Within r2SCAN meta-GGA, CaYbC2Br (P-1) is found to have a main component Vzz of the EFG tensor at Ca of -3.17 ×10²¹ V/m², an asymmetry parameter η of the Ca EFG tensor of 0.60, a modulus of the calcium nuclear quadrupole coupling e²Qq/h of 3.13 MHz, a Ca NQR frequency ν_NQR (highest line) of 0.645 MHz, a main component Vzz of the EFG tensor at Br of 3.32 ×10²¹ V/m² and an asymmetry parameter η of the Br EFG tensor of 0.65.